HSE06@PBE run on potassium aluminum molybdate (KAlMo2O8) in P-3m1, (10-10) slab, film thickness 9.7 Å finished: conduction band minimum below the vacuum level = 5.4 eV
PBEsol run on In5P3As2 in R3m, (11-20) surface, 6.3 Å film finished: conduction band minimum below the vacuum level = 4.6 eV
optB88-vdW run on lithium gallium sulfide (LiGaS2) in Pna21, (0 1 0) slab, film thickness 15.8 Å finished: conduction band minimum below the vacuum level = 3.8 eV
revPBE+D3(BJ) run on BiSbSeTe2 in R3m, sheet, 3 layers (remark: doubtful) finished: conduction band minimum below the vacuum level = 4.5 eV
LDA run on MgZnO2 (0 1 0) surface in Pmc21, film thickness 16.8 Å finished: conduction band minimum below the vacuum level = 3.6 eV
PBE+rVV10L run on rock-salt thallous bromide (0 0 1) surface in Fm-3m, film thickness 13.5 Å finished: conduction band minimum below the vacuum level = 2.8 eV
LDA run on ScTlS2 in P63/mmc, (11-20) surface, 9.5 Å film finished: conduction band minimum below the vacuum level = 3.2 eV
PBE run on chalcopyrite zinc tin phosphide (1 1 0) surface, film thickness 8.0 Å finished: conduction band minimum below the vacuum level = 4.4 eV [experimental value: ZnSnP2 (chalcopyrite, I-42d): electron affinity 4.25 eV]
PBE+D3 run on wurtzite aluminum nitride (11-20) surface in P63mc, film thickness 6.3 Å finished: conduction band minimum below the vacuum level = 2.9 eV [experimental value: AlN (wurtzite, P63mc): electron affinity 1.9 eV (298 K)]
PBEsol run on tetragonal hafnium dioxide (1 0 0) surface, film thickness 5.3 Å finished: conduction band minimum below the vacuum level = 2.1 eV [experimental value: HfO2 (phase not stated): electron affinity 2.5 eV]
PBEsol run on InGa3Se4, isolated sheet (remark: doubtful) finished: conduction band minimum below the vacuum level = 4.1 eV
r2SCAN+rVV10 run on germanium(IV) sulfide (GeS2) in P42/nmc, isolated sheet, 4 layers thick finished: conduction band minimum below the vacuum level = 4.4 eV